* beta-carborundum, O replacing C adjacent to a Si vacancy, 3C polytype, charge -1, spin 1/2, about Cs symmetry, nucleus: O with 3 Si at 1.83 Å, part of the defect, 3.5 Å from the atom with the most spin: PBEsol on HSE06 geometries (remark: not a gapped ground state in this method) Fermi contact hyperfine coupling a_iso of ¹⁷O 13.1 MHz, ¹⁷O anisotropic hfi parameter (A∥ − a)/2 -0.22 MHz, ¹⁷O NQCC 6.86 MHz, spin density integrated over the atom's Voronoi cell 0.001 electrons
* wet chemical oxidation of the Si-Si bond of SiH2(OH)-SiH2F (Si cluster model) with aqueous H2O2, 3 additional explicit water molecules, 1 M etchant, stepwise oxidation: ωB97M-V/SMD//B3LYP-D4 (remark: this method missed its lab check; the change with temperature is unreliable) Δ‡G at 80 °C (greatest increase from the reactants or any preceding local minimum) 79.0 kJ/mol, decadic logarithm of the Eyring–Polanyi rate per bond in s⁻¹ at 80 °C with etchant at 1 mol dm⁻³ 1.2
* reaction Mo(acac)3(g) + 15/4 CH3OH(g) → Mo(s) + 39/4 CO(g) + 9 CH4(g), acac: acetylacetonate: r2SCAN+rVV10//rev-vdW-DF2 (remark: this method missed its lab check, putting depositions too far uphill) electronic energy of reaction 8.00 eV, Gibbs free energy of reaction at 200 °C and 1 bar partial pressure of each gas -3.08 eV, Gibbs free energy of reaction at 300 °C and 1 bar partial pressure of each gas -5.12 eV, Gibbs free energy of reaction at 400 °C and 1 bar partial pressure of each gas -7.13 eV
* Hf2=O• dangling bond near the a-HfO2/1L WS2 interface, z = 1.2 Å into amorphous HfO2, with z = 0 at interface 1: TASK (remark: one site in one model; one charge is only metastable; the same calculation in HSE06 missed its lab check) energy separation from the monolayer WS2 VBM up to the (0/-1) transition level -0.21 eV
* N(CH3)3* → CH3N(CH2)CH3* + H* on Ni(111): r2SCAN+rVV10//rev-vdW-DF2 (remark: not checked against measurements) energy change of the surface reaction, each species adsorbed on its own -0.05 eV
* reaction SiCH3* + H* → CH4* + Si* on Ni/Si-terminated NiSi(111): harmonic transition-state theory on rev-vdW-DF2 (remark: this method missed its lab check on barriers) 200 °C forward rate constant per site at unit coverages, log10(k/s⁻¹) -10.1, 300 °C forward rate constant per site at unit coverages, log10(k/s⁻¹) -6.1, 400 °C forward rate constant per site at unit coverages, log10(k/s⁻¹) -3.3, log10 of the reverse rate coefficient in s⁻¹ per surface site at 300 °C, for unit coverages of the reacting species -2.6
* δ-dinickel silicide, after r2SCAN structural relaxation, unit cell with b < a < c: HSE (ρ₀λ)_a, constant mean free path 10.9 ×10⁻¹⁶ Ω m², ρλ along the b axis at constant λ 12.4 ×10⁻¹⁶ Ω m², ρλ along the c axis at constant λ 12.8 ×10⁻¹⁶ Ω m², resistivity times electron mean free path (same λ for all states, from the directional mean of the conductivity) 12.0 ×10⁻¹⁶ Ω m²
* amorphous 2:1:2 indium-gallium-zinc oxide, In atom (neighbours O at 2.06, 2.15, 2.19, 2.19, 2.33 and 2.60 Å; nearest metal Ga at 3.02 Å; 4.52 Å from the defect) at an O vacancy (charge +1; the missing O was bonded to 3 In and 1 Ga; nearest metals Ga at 1.8 Å, In at 2.4 Å, In at 2.4 Å, In at 2.5 Å and Ga at 3.6 Å): HSE06 on r2SCAN geometries (remark: a learned potential made the glass; this form is never the stable one in HSE06) s-projected atomic spin population (PAW sphere) 0.003 electrons, on-site p spin magnetisation within the PAW radius 0.000 electrons, d-orbital spin population in the atom's PAW sphere 0.000 electrons
* the gas-phase dissociative electron attachment e⁻ + Ag(PMe3) → Ag⁻ + PMe3: PBE0-D3(BJ)//ωB97X-D3(BJ) (remark: not checked against measurements) thermodynamic threshold (T = 0 K) -0.58 eV
* a-Al2O3 with a surface OH coverage of 7.2 per nm², reaction Mo(CO)6 → Mo(CO)5* + CO at a full inhibitor layer of ethanethiol (bound by EtSH + OH* → C2H5S* + H2O; 4.5 per nm²), 1.11 nm² periodic slab, gas held at 10 Pa: transition-state theory on optB88-vdW//r2SCAN+rVV10 (remark: not checked against measurements; from a constrained structure, not a true saddle; one patch of a glass that a learned potential made; the slab has a lower form; with estimated vibrations) log10 of the forward rate constant from the adsorbed state (s⁻¹) at 250 °C -13.6
* R3m InGaZnO4 with Nb substituted for 6.25% of the Zn atoms (7.7×10²⁰ cm⁻³), periodically doped crystal, Ga and Zn segregated by layer, neutral dopants, cell held at the pristine r2SCAN size and shape, no spin-orbit interaction: TASK on r2SCAN geometries (remark: not checked against measurements; dopant states pin the Fermi level, so the carrier count is an estimate) total magnetic moment per dopant 1.81 Bohr magnetons, magnetic moment of the niobium atom 1.40 Bohr magnetons, magnetic moment on the ligands of Nb -0.05 Bohr magnetons
* tetragonal GeSi3 (P-4m2), I replacing Ge, atomically ordered alloy: r2SCAN with HSE06 band edges (remark: a charge may not be stable; this method missed its lab check) (+1/+2) double donor level above the valence band 0.27 eV, (+1/+2) double donor level below the conduction band 0.66 eV
* NiCl2(10-14), reaction Ni(tfac)2* → Ni vacancy + Ni(tfac)2(g) (tfac = trifluoroacetylacetonate) at a top Ni atom (originally bonded to 5 Cl), cell area 1.44 nm²: rev-vdW-DF2//r2SCAN+rVV10 (remark: not checked against measurements; another spin state is close in energy) etch product desorption energy 1.15 eV
* pair of neutral Mg and Cr atoms in vacuum, state: lowest found, energy reference: free atoms: scalar-relativistic ωB97M-V (remark: not checked against measurements) interaction potential at an internuclear distance of 1 Å 64.51 eV, interaction potential at an internuclear distance of 1.1 Å 42.09 eV, interaction potential at an internuclear distance of 1.2 Å 27.90 eV, interaction potential at an internuclear distance of 1.3 Å 19.23 eV, interaction potential at an internuclear distance of 1.4 Å 13.62 eV, interaction potential at an internuclear distance of 1.5 Å 9.692 eV
* SiMe3(OEt) adsorbed on hydroxylated anatase TiO2(001), with 4.7 terminal OH per nm², molecularly adsorbed at 0.78 per nm²: ωB97M-V//r2SCAN+rVV10 (remark: not checked against measurements; the real surface's reconstruction is left out) energy of adsorption, negative when adsorption is favorable -0.91 eV
* gas-phase dissociative electron attachment e⁻ + SiH3Me → SiH2Me⁻ + H: PBE0-D3(BJ)//ωB97X-D3(BJ) (remark: not checked against measurements) thermodynamic threshold (T = 0 K) 2.72 eV